First-principles data

## B at the Σ7 (0001) twist grain boundary in hcp Ru, one solute atom per 1.33 nm²
DFT (PBEsol) results
remark: the same calculation in r2SCAN missed its lab check
ΔE_seg for the lowest-energy segregation site, bulk Ru interstitial reference (negative = attractive): -1.35 eV